First-principles data

r²SCAN gives Na3PaS4 (Cmmm) a modulus of elasticity in shear of 23.0 GPa, a Young's modulus of 57.5 GPa, a Poisson ratio (ν) of 0.25, a ρ of 3.88 g/cc, a bulk modulus of elasticity of 37.5 GPa and a universal anisotropy of 0.26. r²SCAN predicts that CaNb2O4 (Pbcm) has a modulus of elasticity in shear of 87.9 GPa, a Young's modulus of 224 GPa, a Poisson ratio (ν) of 0.28, a ρ of 5.48 g/cc, a bulk modulus of elasticity of 164 GPa and a universal anisotropy of 1.8. r²SCAN predicts that Ta4CoSi (I422) has a modulus of elasticity in shear of 114 GPa, a Young's modulus of 292 GPa, a Poisson ratio (ν) of 0.29, a ρ of 14.3 g/cc, a bulk modulus of elasticity of 228 GPa and a universal anisotropy of 0.06. r2SCAN+rVV10 gives C20H24Cl2N8Ru (I4) a modulus of elasticity in shear of 3.6 GPa, a Young's modulus of 9.9 GPa, a Poisson ratio (ν) of 0.36, a ρ of 1.67 g/cc, a bulk modulus of elasticity of 11.3 GPa and a universal anisotropy of 3.4.